Q: What does ωB97M-V//ωB97X-D3(BJ) give for the gas-phase dissociation CoCp(NMe3) → Co(NMe3) + Cp (remark: not checked against measurements)?
A: The BDE(0 K) is 3.49 eV.

Task: estimate the B2GP-PLYP-D3(BJ)//ωB97X-D3(BJ) result for the gas-phase ion-pair formation e⁻ + Cu(acac)(PMe3) → Cu(PMe3)⁺ + acac⁻ + e⁻ (acac: acetylacetonato) (remark: not checked against measurements).
Answer: reaction threshold energy from thermochemistry at 0 K 6.85 eV

Q: What does RPBE//rev-vdW-DF2 give for SiH₃SiHSiH₃/NiSi(111) (Ni/Si termination, acac precoverage 1.9 × 10¹⁴ cm⁻²) (1.54 nm² cell, acac: acetylacetonate) (remark: the same calculation in rev-vdW-DF2 missed its lab check on clean surfaces; the clean surface's cell may differ in width)?
A: The change in adsorption energy relative to the clean surface (positive = weaker binding) is 0.71 eV.

Task: estimate the PW6B95-D3(BJ)//ωB97X-D3(BJ) result for the formation of Ir(SiH₂Cl)Cl₂(CO)₃ from IrCl(CO)₃ and SiH₂Cl₂ by gas-phase oxidative addition (remark: the same calculation in ωB97M-V missed its lab check on activation energies).
Answer: enthalpy barrier at 298 K with respect to the free reactants on the singlet potential energy surface 101.9 kJ mol⁻¹

Task: estimate the PBE0-D3(BJ)/SMD//B3LYP-D4 result for the process SiHF₂(SiH₃) + S(O)₂(OH)(OOH) → H₂SO₄ + SiF₂(OH)(SiH₃) in the aqueous phase (1 M undissociated species in pure water, implicit solvent only) (remark: checked against only a few measurements).
Answer: G(products) − G(reactants) at 25 °C -470.0 kJ mol⁻¹

Q: What does HSE give for the vacancy-tin pair (VGa–SnGa) in monoclinic gallia (charge 0, spin 1, on the Ga site with 4 O at a mean 1.84 Å and the Ga site with 4 O at a mean 1.84 Å, about C2h symmetry, nucleus: Ga with 6 O at 1.92 to 2.08 Å, 1.98 Å from the atom with the most spin, mean of 4 alike) (remark: the isotropic part lacks core polarization)?
A: The gallium-69 contact hyperfine constant is -41.8 MHz and the dipolar hyperfine coupling T(⁶⁹Ga) (A∥ = A_iso + 2T) is -0.28 MHz.

Task: estimate the one-shot HSE06 on r2SCAN+rVV10 orbitals and geometries result for a freestanding (101)-oriented monoclinic HfO₂ (P21/c) thin film with a thickness of 8 cation layers (double-sided H₂O adsorption, 3 per side per 41 Å² cell) (remark: this method missed its lab check; sensitive to the arrangement of H; the k-mesh can miss a band edge).
Answer: ionization energy (IE) from the bulk VBM to the mean vacuum level of the two faces 6.81 eV

Q: What does binary-encounter-Bethe (BEB) theory on G0W0 levels//ωB97X-D3(BJ) give for gaseous GaH2F (name: fluorodihydridogallium) (remark: not checked against measurements)?
A: The total electron ionization cross section at 12 eV is 0.00533 Å², the total electron ionization cross section at 15 eV is 0.341 Å², the total electron ionization cross section at 20 eV is 1.32 Å², the total electron ionization cross section at 30 eV is 2.79 Å², the total electron ionization cross section at 50 eV is 4.26 Å² and the total electron ionization cross section at 70 eV is 4.79 Å².

Task: estimate the r2SCAN+rVV10 result for a loss peak (mostly the O-H stretch of weakly hydrogen-bonded OH bonded to Hf and Si) in the infrared difference spectrum (after less before, reacting groups only, field normal to the surface, 20 cm-1 line width) of the step O-H* + (O)2HfCl2* → (O)3HfCl* + HCl (earlier: HfCl4 binds at O-H and loses Cl as HCl, then the grafted group loses Cl as HCl to another O-H) on amorphous SiO2 with 4.1 OH per nm² (1.5 nm² cell) (remark: not checked against measurements; one small patch, and a learned potential made the glass; the product may have lower forms).
Answer: loss of infrared intensity per cell, expressed as that of a single line of equal height 55 km/mol

Q: What does r2SCAN+rVV10 give for the reaction O(g) → O(surface) on bare Ir(111) following oxygen adsorption, 11.8 × 10¹⁴ cm⁻² O added (surface unit cell of 0.76 nm²) (remark: this method missed its lab check; a rebuilt layer, which a real surface needn't reach)?
A: The integral reaction energy at this coverage, averaged from zero coverage is -4.35 eV.

Task: estimate the PBEsol on r2SCAN+rVV10 geometries result for a cell of 16 CaO formula units in the NaCl structure with 8 Ba substituting for Ca (one quasirandom arrangement, vanishing stress tensor, sp. gr. P1, pseudocubic directions labeled so that a ≤ b ≤ c) (remark: not checked against measurements).
Answer: average Born effective charge of O along the a axis -2.55 e, average Born effective charge of O along the b axis -2.56 e and average Born effective charge of O along the c axis -2.52 e

Q: What does r²SCAN give for a single added water, H₂O or 2OH, in amorphous Ga–Zn–O (Ga:Zn = 2:1 at.) (relative to water vapour, E_F at the CBM) (remark: a learned potential made the glass; not checked against measurements, and a related check on crystals missed; without dispersion)?
A: The std. dev. of E_form over void-side sites for two hydroxyls at q = 0 is 0.37 eV and the standard deviation over sites beside voids of the formation energy, charge 0, intact molecule is 0.11 eV.

Q: What does harmonic transition-state theory on optB88-vdW//rev-vdW-DF2 give for CH₃OH* to CH₃* + OH* conversion on a cymene-precovered Ru(10-15) surface (0.6 cymene per nm²) (1.69 nm² cell, cymene: p-cymene) (remark: the same calculation in rev-vdW-DF2 missed its lab check on clean surfaces' barriers; the search may have missed a lower arrangement of the layer)?
A: The lg(k_fwd/s⁻¹) at 200 °C is -1.5, the lg(k_fwd/s⁻¹) at 300 °C is 1.2, the lg(k_fwd/s⁻¹) at 400 °C is 3.1, the lg(k_rev/s⁻¹) at 300 °C, site-normalised, unit coverages is -11.2 and the log10(reaction probability per collision from the gas) at 300 °C, site blocking by the layer ignored is -6.9.

Task: estimate the ωB97M-V//r2SCAN+rVV10 result for SiH3(NMe2) adsorbed on AlN(10-10), with one F on each top Al and one H on each top N (non-dissociative adsorption, θ = 1.08 nm⁻²) (remark: not checked against measurements).
Answer: E_slab+ads − E_slab − E_ads,free -0.56 eV

Q: What does HSE give for the nitrogen-nitrogen pair (NO–NO) in magnesium monoxide (most favourable atomic arrangement for each defect charge) (remark: not checked against measurements)?
A: The relaxation volume at charge +2, Fermi level at the top of the valence band is 14.5 Å³ and the charge-state +2 relaxation volume, Fermi level pinned to the conduction band edge is 35.1 Å³.

Task: estimate the transition-state theory on r2SCAN+rVV10 result for the reaction Si-O + NH3 → Si-NH2 + H-O of one molecule with one Si-O bond in amorphous phase of Y₂Si₂O₇ (at one 1.61 Å bond between the attacked Si (bonded to 4 O) and the leaving O (bonded to 1 Si and 2 Y, at 120° and 130° to the bond), selected for its low transition state) (remark: not checked against measurements; a learned potential made the glass; other bonds change too; may be several orders of magnitude too high; the search is unsure in glasses with a metal; rough, as the saddle's unstable mode wasn't resolved; the attacked bond doesn't fully break; a higher saddle may lie on the way; no tunnelling or back reaction).
Answer: decadic logarithm of the rate in s⁻¹, normalised per bond, with the dissolved molecules in equilibrium with 1 bar of gas at 25 °C -11.4